ωB97M-V/SMD//B3LYP-D4 gives the aqueous cleavage of the Si-Si bond of Si(SiH3)F2-SiH3 (a cluster model of silicon) by water (helped by F⁻) (3 further explicit waters, etchant at 1 mol/L, associative path) (remark: this method missed its lab check) a product complex (PC) electronic energy relative to infinitely separated reactants of -147.5 kJ mol⁻¹.

ωB97M-V/SMD//B3LYP-D4 gives Si–N bond rupture upon H3PO4 attack on the silicon nitride model compound Si(NH2)2(OH)-NHSiH3 in aqueous media (3 further explicit waters, etchant at 1 mol/L, associative path) (remark: this method missed its lab check) a product complex (PC) electronic energy relative to infinitely separated reactants of -175.4 kJ mol⁻¹.

ωB97M-V/SMD//B3LYP-D4 predicts that the aqueous cleavage of the Si-O bond of Si(OH)3-OCH3 (a cluster model of deposited SiO2) by HF2⁻ (3 further explicit waters, etchant at 1 mol/L, associative path) (remark: this method missed its lab check) has a product complex (PC) electronic energy relative to infinitely separated reactants of -77.9 kJ mol⁻¹.

ωB97M-V/SMD//B3LYP-D4 gives the aqueous cleavage of the Hf-O bond of Hf(OH)3-OTi(OH)3 (a cluster model of doped or mixed HfO2) by HCl (3 further explicit waters, etchant at 1 mol/L, its parts already together, a path on which the metal first binds the new group) (remark: this method missed its lab check; includes the metal's uptake of water; the metal may hold too few waters; forms with a further bridge, which can be much lower, were left out) a product complex (PC) electronic energy relative to infinitely separated reactants of -129.0 kJ mol⁻¹.